Computed values

transition-state theory on HSE06-D3(BJ)//r2SCAN+rVV10 gives the reaction N-AlCl2* + NH3 + NH3 → N-AlCl(NH2)* + NH3·HCl (co-reactant's ligand exchange; following N-H* + AlCl3 → N-AlCl2* + HCl; the grafted Al is bonded to one N and two NH2 of the surface) on (NH2 + H)/AlN(10-10) at a coverage of one NH2 on each surface Al and one H on each surface N (lateral cell size 0.93 nm²) (remark: r2SCAN+rVV10 missed its lab check on barriers; the products lie above the transition state) a log10 of the first-order rate constant in s⁻¹ for barrier crossing from the adsorbed state at 100 °C of 0.6, a log10 of the first-order rate constant in s⁻¹ for barrier crossing from the adsorbed state at 200 °C of 3.3, a log10 of the first-order rate constant in s⁻¹ for barrier crossing from the adsorbed state at 300 °C of 5.0 and a log10 of the first-order rate constant in s⁻¹ for barrier crossing from the adsorbed state at 400 °C of 6.3.

r2SCAN+rVV10//rev-vdW-DF2 gives cyclo[CH2CHCHCHCHCHCHCH] adsorbed on Rh(100) (remark: the same calculation in rev-vdW-DF2 missed its lab check) a formation energy referenced to gas-phase CH4 and H2 of 6.38 eV.

r²SCAN predicts that an O atom (bonded to 3 In and 1 Ga; 3.34 Å from the defect) at an O vacancy holding two H (charge +2; as one H on metal and a hydroxyl; the missing O was bonded to 2 Ga and 1 Zn; nearest metals Ga at 1.8 Å, Ga at 1.9 Å, Zn at 2.6 Å, Ga at 2.9 Å and Ga at 3.7 Å) in amorphous indium gallium zinc oxide with an atomic ratio of In:Ga:Zn = 1:4:1 (remark: not checked against measurements; a learned potential made the glass; without the cell's charged background, about 0.2 eV higher per unit of positive charge; with the core hole its sign may differ) has an initial-state O 1s binding energy relative to the average for oxygen in the defect-free film of 0.24 eV and an O 1s binding energy shift in the initial-state approximation, relative to the same atom without the defect of 0.13 eV.

r2SCAN+rVV10 predicts that the band of the Si-O stretch of OH bonded to Si (the higher in wavenumber of 2 such; one mode per cell) at the reacting site after the step O-H* + Hf(NMe2)4 → O-Hf(NMe2)3* + HNMe2 on 4H-SiC(0001) slab with one OH adsorbed on every first-layer Si atom (A_cell = 1.0 nm²) (remark: an idealized termination; the product may have lower forms) has a harmonic frequency ω of 913 cm-1 and a harmonic wavenumber ν̃ of the deuterated analogue (D instead of H) of 910 cm-1.

LAK on r2SCAN geometries predicts that a Zn atom (bonded to 4 O at 1.93 to 2.19 Å) in amorphous indium gallium zinc oxide with an atomic ratio of In:Ga:Zn = 10:1:1 (quenched structure 7, no defects) (remark: such values missed their lab check; a learned potential made the glass) has a C_Q(⁶⁷Zn) of 26.9 MHz.

r²SCAN predicts that the oxygen-oxygen pair (O(N)–O(N)) in h-BN in P63/mmc (at the measured lattice, charge -1, C1 symmetry, atom: the defect's O with the longer distance to its nearest B, with 2 B as neighbours) has a ∠(B–O–B) of 101 degrees.

r2SCAN-D4//ωB97X-D3(BJ) (ωB97X-V for some structures) predicts that the product complex of the gas-phase ligand exchange MoHCl4 + AlH3 → MoH2Cl3 + AlH2Cl (doublet) (remark: not checked against measurements) has a 298 K enthalpy referenced to the isolated reactants of -231.5 kJ/mol.

r2SCAN with semicore states gives a Zn atom (bonded to 4 O at 1.92 to 1.98 Å) in amorphous gallium-zinc oxide (1:5 Ga:Zn) (quenched structure 4, no defects) (remark: such values missed their lab check; a learned potential made the glass) a C_Q(⁶⁷Zn) of -9.2 MHz.